Simulation summary

Formula; Symmetry; System; Method; Remark; Result; expt.
TaW6Ru; P4/mmm, #123; -; BLYP; doubtful: it includes the strain energy of another functional's geometry; enthalpy of formation 0.07 eV/atom; -
BeZn2SSe2; Imm2, #44; -; PBEsol; -; enthalpy of formation -0.74 eV/atom; -
Ca2Au2AsSb; P3m1; +3% biaxial strain in the (0001) plane; r2SCAN; -; V/N 24.8 A^3/atom; -
Y2Ni4AlGe3; P-4m2, #115; -; SevenNet-0 (machine-learned potential); -; V/N 16.0 A^3/atom; -
CsCrSe2; R-3m, #166; -; PET-OMat-S (machine-learned potential); -; softest optical mode frequency at q = 0 (negative if unstable) 54.52 cm-1; -
Cd2AlNS2; Cmc21; -; TPSSh; -; computed bandgap energy 2.32 eV; -
Ca2Se3; P-1, #2; -; PBEsol; -; computed bandgap energy 0.88 eV; -
NaCrSe2; P-3m1; -; PBEsol+U+SOC; -; computed bandgap energy 0.38 eV; -
Ru2RhNi2Al5; R-3m, #166; -; SevenNet-l3i5 (machine-learned potential); without LO-TO splitting; highest phonon wavenumber at q = 0 (without LO–TO splitting) 348 cm-1; -
Ti5Te4; I4/m, #87; uniaxial [110] strain of -3%; GAM; -; computed bandgap energy 0.00 eV; -
Sr3Ir2CrO9; Cmcm, #63; -; PBE+U; -; "cell parameter a 5.627 Å; lattice constant b 9.731 Å; cell length c 14.09 Å"; -
HfZr2Cu; P4/mmm, #123; -; r2SCAN; -; "elastic tensor component C33 152.2 GPa; elastic tensor component C44 62.52 GPa; Poisson's ratio (Voigt–Reuss–Hill average) 0.310; longitudinal acoustic velocity (polycrystalline average) 4.463 km s⁻¹; speed of sound (shear waves, polycrystal) 2.341 km s⁻¹; Debye temperature (elastic) 287.2 K"; -
Mn2Fe3Pt3; R3m; at 6 GPa; PBEsol; doubtful: the run may have ended in a false, metastable or unconverged electronic or spin state; "mean density of states in a window of roughly ±0.4 eV centred on EF 1.085 states/eV per atom; maximum local spin moment 3.146 μB"; -
ordered Sr0.5Ca0.5PdO3; Amm2, #38; -; LDA; -; CBM effective mass 1.08 m₀; -
UIr3; Pm-3m; -; LDA; -; "mean density of states in a window of roughly ±0.2 eV centred on EF 0.923 states/eV per atom; mean carrier speed at the Fermi energy 2.702 10⁵ m/s; arithmetic mean of the Voigt and Reuss shear moduli 139.9 GPa; Young's modulus (Voigt–Reuss–Hill average) 365.3 GPa; elastic tensor component C11 483.4 GPa; elastic tensor component C12 228.9 GPa"; -
CdAl2O4; P-42m, #111; -; r2SCAN; -; enthalpy of formation -2.62 eV/atom; CdAl2O4 (cubic): formation enthalpy = -1916.9 kJ/mol (298 K)